Computed values

amorphous InGaZnO4 of low density (4.75 g/cm³), O atom (bonded to 1 In and 2 Ga at 1.83 to 2.23 Å), defect-free, quenched sample 6 / LAK on r2SCAN geometries (remark: such values missed their lab check; a learned potential made the glass) / ¹⁷O QCC (C_Q) 5.14 MHz